Calculated properties

MnP2S8 (P-1, no. 2)
functional: r2SCAN+rVV10
electron mass within layers: 5.8 m_e
electron density of states mass: 7.1 m_e
effective density of conduction states at 300 K: 4.7e+20 per cm³
distance to the next conduction band of its spin: 0.41 eV
hole mass: 1.8 m_e
hole mass within layers: 1.5 m_e

MnAu2Cl8 (C2/c, no. 15), 197Au nuclear gamma resonance (NGR) spectrum
functional: r2SCAN+rVV10
quadrupole splitting (Au): -0.42 mm/s
field gradient Vzz (Au): -3.48 ×10²¹ V/m²
field gradient's asymmetry (Au): 0.95

Na14Cd2O9 (P-3, no. 147), C on the O site, site 6g at 0.04 0.69 0.66
functional: r2SCAN with HSE06 band edges
remark: further charges may be stable
transition level below conduction band (+1/0): 0.38 eV

CoV5O12 (P1, no. 1)
functional: r2SCAN+U
rms displacement along one axis at 0 K (Co): 0.044 Å
rms displacement along one axis at 0 K (V): 0.041 Å
rms displacement along one axis at 0 K (O): 0.065 Å

CoIr (P4/mmm, no. 123)
functional: r2SCAN with spin–orbit coupling
orbital moments (spins along a, Co): 0.063 μB

Li8N2Te (I41md, no. 109), O on the N site, in the growth that favours it most
functional: r2SCAN with HSE06 band edges
formation energy with Fermi level in mid gap: 0.70 eV

Ti3V3Pt2 (Pmm2, no. 25)
functional: r2SCAN with spin–orbit coupling
magnetic anisotropy constant: 1.05 MJ/m³
magnetic anisotropy energy: 0.77 meV per magnetic atom

CuGaTe2 (P3m1)
functional: HSE06 with spin–orbit coupling
undoped Seebeck coefficient with scattering by density of states (300 K): -12 μV/K
undoped Seebeck coefficient with scattering by density of states (600 K): -30 μV/K
undoped Seebeck coefficient with scattering by density of states (900 K): -27 μV/K

ZnMn2GeO6 (R3, no. 146)
functional: r2SCAN+U
rms displacement at 298 K (O, c): 0.078 Å
rms displacement at 298 K (O, perpendicular to c): 0.071 Å

AlInAs2 (001) [P-4m2] [zincblende (100)]/MgSiAs2 (001) [I-42d], coincidence cell 2
functional: r2SCAN+rVV10
remark: not checked against measurements
valence offset (film less substrate): 0.14 eV
conduction offset (film less substrate): -0.17 eV

Pt(111) on B-ended TiB2(0001) (aluminium diboride structure)
functional: r2SCAN+rVV10
remark: this method failed its lab check
work of adhesion (at most twice the metal's surface energy): 3.56 J/m²

Rb2KAu3As2 (R-3m, no. 166), 197Au nuclear gamma resonance (NGR) spectrum
functional: r2SCAN+rVV10
quadrupole splitting (Au): -5.06 mm/s
field gradient Vzz (Au): -47.4 ×10²¹ V/m²
field gradient's asymmetry (Au): 0.18

Nb7Ru6B8 (P6/m)
functional: r²SCAN
lowest plasmon: 22.84 eV
width of hyperbolic range: 0.00 eV

ZnIn2Se2S2 (C2, no. 5)
functional: r2SCAN+rVV10
rms displacement along one axis at 0 K (Zn): 0.050 Å
rms displacement along one axis at 0 K (In): 0.042 Å
rms displacement along one axis at 0 K (Se): 0.044 Å
rms displacement along one axis at 0 K (S): 0.054 Å

NaFeF4 (P21/c, no. 14)
functional: r2SCAN with spin–orbit coupling
magnetic anisotropy constant: 0.0088 MJ/m³
magnetic anisotropy energy: 0.0042 meV per magnetic atom

Ga5As3S3 (Pmm2, no. 25)
functional: r²SCAN
rms displacement along one axis at 298 K (Ga): 0.098 Å
rms displacement along one axis at 298 K (As): 0.089 Å
rms displacement along one axis at 298 K (S): 0.106 Å